First-principles data

NiTi–amorphous Al<sub>2</sub>O<sub>3</sub> interface
functional: r2SCAN
remark: a learned potential made the glass; this method failed a lab check: effective work function on HfO₂
EWF: 3.853 eV

ZrSi on CdS(10-10)
functional: r²SCAN with HSE06 band edges
remark: this method failed a lab check: a barrier's change between two contacts on one III–V crystal; this method failed a lab check: a barrier's change between two nitrides or other such compounds on Si or Ge
n-type barrier height: -0.18 eV
p-type barrier height: 2.34 eV

PtAl2 on InAs(001)
functional: r²SCAN with HSE06 band edges
remark: this method failed its lab check
n-type barrier height: -0.49 eV
p-type barrier height: 0.74 eV

interface of Al<sub>0.875</sub>Ga<sub>0.125</sub>P with Al<sub>0.4375</sub>Ga<sub>0.5625</sub>P grown on Al<sub>0.875</sub>Ga<sub>0.125</sub>P(001)
functional: HSE06+SOC
CBO (second layer − the first layer): 0.238 eV
VBO (first layer − the second layer): -0.273 eV
calculated bandgap of the first layer: 2.245 eV
calculated bandgap of the second layer: 2.210 eV

LaOCl(001) (P4/nmm) with a ZrSiS(001) (P4/nmm) overlayer
functional: r²SCAN+rVV10 with HSE06 band edges
remark: this method failed a lab check: a barrier's change between two metals on one substrate
n-type barrier height: 2.49 eV
p-type barrier height: 3.11 eV

F interstitial at the Al(001)/Ge(001) interface, impurity sheet density 1.55×10¹⁴ cm⁻²
functional: r2SCAN
remark: another sort of site lies lower; a lone dopant may differ; an idealized interface; this method failed its lab check
Schottky barrier height for electrons: 0.18 eV
Φ<sub>Bp</sub>: 0.17 eV

Hf<sub>2</sub>Te(100) (C2/m)/YCrO<sub>3</sub>(100) (Pnma)
functional: r²SCAN+rVV10
remark: this method failed a lab check: work of separation
interfacial work of separation: 1.50 J m-2

P-62m Pd2Si(0001) on P63/mmc WS2(0001)
functional: r²SCAN+rVV10 with HSE06 band edges
remark: this method failed a lab check: a barrier's change between two metals on one substrate
n-type barrier height: 0.53 eV
p-type barrier height: 0.97 eV

Fm-3m CeO2(111) on Pmn21 Cu2MgSiSe4(010)
functional: r²SCAN+rVV10
interfacial work of separation: 0.73 J m-2
shortest interatomic distance across the interface: 1.94 Å
interface dipole potential step ΔV: -0.36 eV

NbRh in contact with InGaAs<sub>2</sub>(110)
functional: r2SCAN
interface energy: 0.53 J m-2

Bi–amorphous ZrO<sub>2</sub> interface
functional: r2SCAN
remark: a learned potential made the glass
workfunction of the detached gate metal: 4.057 eV
unrelaxed work of adhesion: 0.198 J m-2

Tm in contact with CdSe(0001)
functional: r²SCAN with HSE06 band edges
remark: this method failed a lab check: a barrier's change between two contacts on one III–V crystal; this method failed a lab check: a barrier's change between two nitrides or other such compounds on Si or Ge; 4f levels left out
n-type barrier height: -0.55 eV
p-type barrier height: 1.97 eV

Hf<sub>3</sub>AlN(021) (Cmcm)/CuBS<sub>2</sub>(101) (I-42d)
functional: r²SCAN+rVV10
shortest interatomic distance across the interface: 2.32 Å
interface dipole potential step ΔV: 0.13 eV

Fe<sub>2</sub>O<sub>3</sub>(10-11) (R-3c) with a W(100) (Pm-3n) overlayer
functional: r²SCAN+rVV10 with HSE06 band edges
remark: this method failed a lab check: a barrier's change between two metals on one substrate
n-type barrier height: 1.21 eV
p-type barrier height: 2.23 eV

CrN(100) (Fm-3m) with a FePt(001) (P4/mmm) overlayer
functional: r²SCAN+rVV10 with HSE06 band edges
remark: this method failed a lab check: a barrier's change between two metals on one substrate
n-type barrier height: 0.38 eV
p-type barrier height: 1.24 eV

I4/mcm TiSb2(112) on R-3 NaBiO3(0001)
functional: r²SCAN+rVV10
remark: this method failed a lab check: work of separation
interfacial work of separation: 3.66 J m-2